Calculated properties

| Compound | System | Method | Remark | Result |
|---|---|---|---|---|
| gas-phase unimolecular decomposition of the SiH2Cl cation to SiHCl + H⁺ | - | ωB97M-V//ωB97X-D3(BJ) | not checked against measurements | dissociation energy at 0 K 8.07 eV |
| amorphous indium gallium oxide with an atomic In:Ga ratio of 2:1 | O atom (bonded to 3 In and 1 Ga; 2.60 Å from the defect) at an O vacancy holding one H (charge +1; as H on metal; the missing O was bonded to 3 In and 1 Ga; nearest metals In at 2.1 Å, Ga at 2.1 Å, In at 2.4 Å, In at 2.6 Å and In at 3.3 Å) | r²SCAN | such values missed their lab check; a learned potential made the glass | quadrupole coupling C_Q of ¹⁷O -2.89 MHz; field-gradient asymmetry η 0.55 |
| amorphous SiO2 with 4.1 OH per 100 Å² of surface | reaction O-H* + SiH3Cl → O-SiH2Cl* + H2, 1.45 nm² surface unit cell, gas-phase pressure of 10 Pa | transition-state theory on optB88-vdW//r2SCAN+rVV10 | r2SCAN+rVV10 missed its lab check on sticking probabilities; one patch of a glass that a learned potential made; the slab has a lower form; with estimated vibrations | log10 of the rate constant of the reaction from the adsorbed state in s⁻¹ (250 °C) -0.6 |
| InGaZnO4 in the amorphous state | Zn atom (bonded to 5 O; 2.60 Å from the defect) at interstitial H (charge +1; as a hydroxyl; nearest metals Ga at 2.3 Å, Ga at 2.4 Å, Zn at 2.6 Å, Zn at 2.6 Å and Ga at 2.9 Å) | r²SCAN | such values missed their lab check; a learned potential made the glass | quadrupole coupling C_Q of ⁶⁷Zn -29.3 MHz; field-gradient asymmetry η 0.35 |